Computed values

[PBE0-D3(BJ)/SMD//B3LYP-D4] H₃O⁺-assisted cleavage of the Si–N bond of Si(NH₂)₂F-NHSiH₃ (a Si3N4 model cluster) by HF in water, associative mechanism, 3 additional explicit waters, preformed etchant complex at 1 mol/L (remark: this method missed its lab check; the change with temperature is unreliable; probably overstates the barrier, as another protonated group would leave first; ωB97M-V's Si-N barriers are far below those from measured etch rates): log10 of the reaction rate per bond in 1/s from the Eyring equation at 80 °C with the preassociated etchant complex at 1 M = 8.6
[PBE0-D3(BJ)/SMD//B3LYP-D4] acid attack by aqueous H₃O⁺ on the silicon nitride model cluster Si(NH₂)₂(OH)-N(SiH₃)₂ with hydrolysis of its Si–N bond, with 3 extra explicit water molecules and 1 M etchant, via an associative route (remark: this method missed its lab check; the change with temperature is unreliable; probably overstates the barrier, as another protonated group would leave first; ωB97M-V's Si-N barriers are far below those from measured etch rates): lg(k/s⁻¹) per bond from Eyring theory at 80 °C and c(etchant) = 1 mol/L = 2.3, lg(k/s⁻¹) per bond from Eyring theory at 160 °C and c(etchant) = 1 mol/L = 3.9
[ωB97M-V/C-PCM//B3LYP-D4] HF-assisted hydrolysis of the Si–Cl bond in SiCl₃-Cl in aqueous solution, with 3 extra explicit water molecules and 1 M etchant, via an associative route (remark: this method missed its lab check; the change with temperature is unreliable): lg(k/s⁻¹) per bond from Eyring theory at 80 °C and c(etchant) = 1 mol/L = 2.0
[r²SCAN-D4/SMD//B3LYP-D4] aqueous cleavage of the Si-O bond of Si(CH2Cl)(OH)2-OSiH3 (a cluster model of a low-k film or a silane's monolayer) by F⁻, with 3 extra explicit water molecules and 1 M etchant, via an associative route (remark: this method missed its lab check; the change with temperature is unreliable): lg(k/s⁻¹) per bond from Eyring theory at 80 °C and c(etchant) = 1 mol/L = 3.3
[ωB97M-V/C-PCM//B3LYP-D4] aqueous reaction in which the HO₂⁻ anion oxidizes the germanium–silicon bond of the SiGe model cluster GeH₂(SiH₃)-SiH₃, 6 additional explicit water molecules, 1 M etchant, stepwise oxidation (remark: this method missed its lab check; the change with temperature is unreliable; ωB97M-V's barriers for Ge and SiGe are far above those from measured etch rates): lg(k/s⁻¹) per bond from Eyring theory at 80 °C and c(etchant) = 1 mol/L = 4.7
[PBE0-D3(BJ)/SMD//B3LYP-D4] Si–O bond cleavage in Si(OH)₂F-OSi(OH)₃ (a cluster model of SiO₂) by H₃PO₄ together with H₃O⁺ in aqueous solution, associative mechanism, 3 additional explicit waters, preformed etchant complex at 1 mol/L (remark: this method missed its lab check; the change with temperature is unreliable): log10 of the reaction rate per bond in 1/s from the Eyring equation at 80 °C with the preassociated etchant complex at 1 M = 3.4, log10 of the reaction rate per bond in 1/s from the Eyring equation at 160 °C with the preassociated etchant complex at 1 M = 3.0
[ωB97M-V/C-PCM//B3LYP-D4] wet-chemical scission of the organosilicate low-k model compound Si(CH₃)₃–OSiH₃ at its Si–O bond by HF combined with H₃PO₄ in aqueous medium, microsolvated by 3 additional H2O, c(preassociated etchant) = 1 mol/L, direct path without an adduct (remark: this method missed its lab check; the change with temperature is unreliable): log10 of the reaction rate per bond in 1/s from the Eyring equation at 80 °C with the preassociated etchant complex at 1 M = -6.3, log10 of the reaction rate per bond in 1/s from the Eyring equation at 160 °C with the preassociated etchant complex at 1 M = -4.6
[LC-ωPBE-D3(BJ)/SMD//B3LYP-D4] breaking of the Si-O bond in a cluster model of SiO₂, Si(OSiH₃)F₂-OSiH₃, on reaction with NH₂O⁻ in the aqueous phase, with 3 extra explicit water molecules and 1 M etchant, via an associative route (remark: this method missed its lab check; the change with temperature is unreliable): lg(k/s⁻¹) per bond from Eyring theory at 80 °C and c(etchant) = 1 mol/L = 2.7
[ωB97M-V/C-PCM//B3LYP-D4] hydrolytic Si–N scission mediated by aqueous HF in a SiF₃-N(SiH₃)₂ cluster representing silicon nitride, with 3 extra explicit water molecules and 1 M etchant, via an associative route (remark: this method missed its lab check; the change with temperature is unreliable; a structure keeps a stray imaginary mode; ωB97M-V's Si-N barriers are far below those from measured etch rates): lg(k/s⁻¹) per bond from Eyring theory at 80 °C and c(etchant) = 1 mol/L = 2.4
[LC-ωPBE-D3(BJ)/SMD//B3LYP-D4] scission of the Si-N bond of Si(OH)₃-NHSiH₃ (a Si3N4 model cluster) by H₂PO₄⁻ in aqueous solution, with 3 extra explicit water molecules and 1 M etchant, via an associative route (remark: this method missed its lab check; the change with temperature is unreliable; ωB97M-V's Si-N barriers are far below those from measured etch rates): lg(k/s⁻¹) per bond from Eyring theory at 80 °C and c(etchant) = 1 mol/L = 2.6, lg(k/s⁻¹) per bond from Eyring theory at 160 °C and c(etchant) = 1 mol/L = 2.6
[PBE0-D3(BJ)/SMD//B3LYP-D4] Al-O bond-breaking step in wet etching of Al₂O₃ (modeled by the Al(OH)₂(H₂O)-OAl(OH)₂(H₂O) cluster) by liquid water, hydrolysis in pure water, 3 additional explicit water molecules (remark: this method missed its lab check; the change with temperature is unreliable; the metal has fewer neighbors than in many solids, so may react far more easily than its film; the metal may hold too few waters; ωB97M-V's barriers on metals are below measured ones; forms with a further bridge, which can be much lower, were left out): log10 of the per-bond transition state theory rate in s⁻¹ at 80 °C in pure H2O = 8.3, log10 of the per-bond transition state theory rate in s⁻¹ at 160 °C in pure H2O = 7.4
[ωB97M-V/C-PCM//B3LYP-D4] wet-etch step in which HF in water breaks the In-P bond of the InP cluster model InCl₂(H₂O)-PH₂, 3 extra explicit H2O, [etchant] = 1 M, incoming ligand coordinates to the metal first (remark: this method missed its lab check; the change with temperature is unreliable; the metal has fewer neighbors than in many solids, so may react far more easily than its film; the metal may hold too few waters; ωB97M-V's barriers on metals are below measured ones): lg(k/s⁻¹) per bond from Eyring theory at 80 °C and c(etchant) = 1 mol/L = 1.6
[PBE0-D3(BJ)/SMD//B3LYP-D4] breaking of the Si-O bond in a cluster model of SiO₂, Si(OSiH₃)F₂-OSiH₃, on reaction with OH⁻ in the aqueous phase, with 3 extra explicit water molecules and 1 M etchant, via an associative route (remark: this method missed its lab check; the change with temperature is unreliable): lg(k/s⁻¹) per bond from Eyring theory at 80 °C and c(etchant) = 1 mol/L = 3.6
[LC-ωPBE-D3(BJ)/SMD//B3LYP-D4] H₂PO₄⁻-promoted Si–O bond hydrolysis of the SiO₂ cluster model Si(OSiH₃)F₂-OSiH₃ in water, with 3 extra explicit water molecules and 1 M etchant, via an associative route (remark: this method missed its lab check; the change with temperature is unreliable): lg(k/s⁻¹) per bond from Eyring theory at 80 °C and c(etchant) = 1 mol/L = 4.9, lg(k/s⁻¹) per bond from Eyring theory at 160 °C and c(etchant) = 1 mol/L = 4.5
[ωB97M-V/C-PCM//B3LYP-D4] aqueous cleavage of the Ge-O bond of GeH2(GeH3)-OH (a cluster model of germanium) by F⁻, with 3 extra explicit water molecules and 1 M etchant, via an associative route (remark: this method missed its lab check; the change with temperature is unreliable; rough, as its top isn't a saddle): lg(k/s⁻¹) per bond from Eyring theory at 80 °C and c(etchant) = 1 mol/L = -0.9
[ωB97M-V/C-PCM//B3LYP-D4] breaking of the Si-O bond in a cluster model of SiO₂, Si(OSiH₃)₃-OSiH₃, on reaction with OH⁻ in the aqueous phase, with 3 extra explicit water molecules and 1 M etchant, via an associative route (remark: this method missed its lab check; the change with temperature is unreliable): lg(k/s⁻¹) per bond from Eyring theory at 80 °C and c(etchant) = 1 mol/L = 3.0
[LC-ωPBE-D3(BJ)/SMD//B3LYP-D4] aqueous-phase hydrolysis of the Sc-O linkage by H₃O⁺ in the Sc(OH)F(H₂O)-OSc(OH)₂(H₂O) cluster representing Sc₂O₃, extra explicit H2O: 3, etchant: 1 mol/L, reaction type: hydrolysis (remark: this method missed its lab check; the change with temperature is unreliable; the metal has fewer neighbors than in many solids, so may react far more easily than its film; the metal may hold too few waters; ωB97M-V's barriers on metals are below measured ones; forms with a further bridge, which can be much lower, were left out): lg(k/s⁻¹) per bond from Eyring theory at 80 °C and c(etchant) = 1 mol/L = 4.1, lg(k/s⁻¹) per bond from Eyring theory at 160 °C and c(etchant) = 1 mol/L = 5.4
[r²SCAN-D4/SMD//B3LYP-D4] aqueous cleavage of the Si-O bond of Si(OH)3-OCH3 (a cluster model of deposited SiO2) by HF2⁻, with 3 extra explicit water molecules and 1 M etchant, via an associative route (remark: this method missed its lab check; the change with temperature is unreliable): lg(k/s⁻¹) per bond from Eyring theory at 80 °C and c(etchant) = 1 mol/L = 5.4
[PBE0-D3(BJ)/SMD//B3LYP-D4] Si–Si bond rupture in aqueous medium with HF as the etching species (silicon represented by the cluster Si(OH)F₂–SiH₃), with 3 extra explicit water molecules and 1 M etchant, via an associative route (remark: this method missed its lab check; the change with temperature is unreliable): lg(k/s⁻¹) per bond from Eyring theory at 80 °C and c(etchant) = 1 mol/L = -3.0
[r²SCAN-D4/SMD//B3LYP-D4] aqueous Ge–N bond cleavage by H2O in Ge(OH)₃-NHGe(OH)₃ (oxidized Ge nitride surface cluster), associative pathway in pure water, 3 extra explicit H2O (remark: this method missed its lab check; the change with temperature is unreliable): log10 of the per-bond transition state theory rate in s⁻¹ at 80 °C in pure H2O = 4.7, log10 of the per-bond transition state theory rate in s⁻¹ at 160 °C in pure H2O = 4.4
[r²SCAN-D4/SMD//B3LYP-D4] aqueous cleavage of the Sn-O bond of Sn(CH3)(OH)2-OSn(OH)2CH3 (a cluster model of a tin-oxo resist) by HF2⁻ with NH4⁺, route starting with metal binding of the new group, in 1 M pre-associated etchant with 3 extra explicit solvent waters (remark: this method missed its lab check; the change with temperature is unreliable; the metal has fewer neighbors than in many solids, so may react far more easily than its film; the metal may hold too few waters; ωB97M-V's barriers on metals are below measured ones; forms with a further bridge, which can be much lower, were left out): log10 of the reaction rate per bond in 1/s from the Eyring equation at 80 °C with the preassociated etchant complex at 1 M = 6.7
[PBE0-D3(BJ)/SMD//B3LYP-D4] Ge-Sn bond-breaking step in wet etching of GeSn (modeled by the Ge(OH)₃-SnH₃ cluster) by liquid water, associative pathway in pure water, 3 extra explicit H2O (remark: this method missed its lab check; the change with temperature is unreliable): log10 of the per-bond transition state theory rate in s⁻¹ at 80 °C in pure H2O = -7.3, log10 of the per-bond transition state theory rate in s⁻¹ at 160 °C in pure H2O = -5.1
[LC-ωPBE-D3(BJ)/SMD//B3LYP-D4] aqueous cleavage of the Si-C bond of Si(OH)3-CH2NH2 (a cluster model of a low-k film, as made or after a plasma) by water, associative pathway in pure water, 3 extra explicit H2O (remark: this method missed its lab check; the change with temperature is unreliable): log10 of the per-bond transition state theory rate in s⁻¹ at 80 °C in pure H2O = -4.9, log10 of the per-bond transition state theory rate in s⁻¹ at 160 °C in pure H2O = -3.2
[PBE0-D3(BJ)/SMD//B3LYP-D4] Ga-P bond-breaking step in wet etching of GaP (modeled by the Ga(OH)₂(H₂O)-PH₂ cluster) by liquid water, hydrolysis in pure water, 2 additional explicit water molecules (remark: this method missed its lab check; the change with temperature is unreliable; the metal has fewer neighbors than in many solids, so may react far more easily than its film; the metal may hold too few waters; ωB97M-V's barriers on metals are below measured ones): log10 of the per-bond transition state theory rate in s⁻¹ at 80 °C in pure H2O = 4.2, log10 of the per-bond transition state theory rate in s⁻¹ at 160 °C in pure H2O = 4.3
[r²SCAN-D4/SMD//B3LYP-D4] the aqueous cleavage of the Si-Sn bond of SiH3-SnH3 (a cluster model of SiGeSn) by HF, 3 further explicit waters, etchant at 1 mol/L, associative path (remark: this method missed its lab check; the change with temperature is unreliable; rough, as its top isn't a saddle): lg(k/s⁻¹) per bond from Eyring theory at 80 °C and c(etchant) = 1 mol/L = 0.5
[PBE0-D3(BJ)/SMD//B3LYP-D4] breaking of the Hf-O bond in a cluster model of HfO₂, Hf(OH)₃-OHf(OH)₃, on reaction with F⁻ in the aqueous phase, no further explicit waters, etchant at 1 mol/L, a path on which the metal first binds the new group (remark: this method missed its lab check; the change with temperature is unreliable; the metal has fewer neighbors than in many solids, so may react far more easily than its film; the metal may hold too few waters; with so few waters the separated reactants lie too high, so the etchant seems too reactive; ωB97M-V's barriers on metals are below measured ones; forms with a further bridge, which can be much lower, were left out): lg(k/s⁻¹) per bond from Eyring theory at 80 °C and c(etchant) = 1 mol/L = -2.2
[PBE0-D3(BJ)/SMD//B3LYP-D4] Si–O bond cleavage in Si(OH)₃-OSi(OH)₃ (SiO₂ cluster model) by HF₂⁻ and NH₄⁺ in aqueous solution, associative mechanism, 3 additional explicit waters, preformed etchant complex at 1 mol/L (remark: this method missed its lab check; the change with temperature is unreliable): log10 of the reaction rate per bond in 1/s from the Eyring equation at 80 °C with the preassociated etchant complex at 1 M = 5.3
[ωB97M-V/C-PCM//B3LYP-D4] the aqueous cleavage of the Si-O bond of Si(OH)2F-OSiH3 (a cluster model of SiO2) by HF with H3PO4, 3 further explicit waters, etchant at 1 mol/L, its parts already together, associative path (remark: this method missed its lab check; the change with temperature is unreliable): log10 of the reaction rate per bond in 1/s from the Eyring equation at 80 °C with the preassociated etchant complex at 1 M = 3.3, log10 of the reaction rate per bond in 1/s from the Eyring equation at 160 °C with the preassociated etchant complex at 1 M = 3.0
[r²SCAN-D4/SMD//B3LYP-D4] NH₃-induced Si-Cl cleavage in Si(SiH₃)₃-Cl (halogen-etched Si cluster model, aqueous), with 3 extra explicit water molecules and 1 M etchant, via an associative route (remark: this method missed its lab check; the change with temperature is unreliable; rough, as its top isn't a saddle): lg(k/s⁻¹) per bond from Eyring theory at 80 °C and c(etchant) = 1 mol/L = 3.8
[r²SCAN-D4/SMD//B3LYP-D4] aqueous cleavage of the B-O bond of B(OH)2-OSi(OH)3 (a cluster model of borosilicate glass) by water (helped by acetic acid), with 3 extra explicit water molecules and 1 M etchant, via an associative route (remark: this method missed its lab check; the change with temperature is unreliable): lg(k/s⁻¹) per bond from Eyring theory at 80 °C and c(etchant) = 1 mol/L = 5.3
[PBE0-D3(BJ)/SMD//B3LYP-D4] aqueous oxidation of the Si-H bond of Si(OH)-H on an edge of a ten-atom cage cut from silicon and capped with H, as on a (100) face (a cluster model of silicon) by peracetic acid, 3 additional explicit water molecules, 1 M etchant, stepwise oxidation (remark: this method missed its lab check; the change with temperature is unreliable): lg(k/s⁻¹) per bond from Eyring theory at 80 °C and c(etchant) = 1 mol/L = -1.0
[ωB97M-V/C-PCM//B3LYP-D4] aqueous cleavage of the Sn-O bond of Sn(CH3)(OH)2-OSn(OH)2CH3 (a cluster model of a tin-oxo resist) by acetic acid, 3 extra explicit H2O, [etchant] = 1 M, incoming ligand coordinates to the metal first (remark: this method missed its lab check; the change with temperature is unreliable; rough, as its top isn't a saddle; the metal has fewer neighbors than in many solids, so may react far more easily than its film; the metal may hold too few waters; ωB97M-V's barriers on metals are below measured ones; forms with a further bridge, which can be much lower, were left out): lg(k/s⁻¹) per bond from Eyring theory at 80 °C and c(etchant) = 1 mol/L = 9.7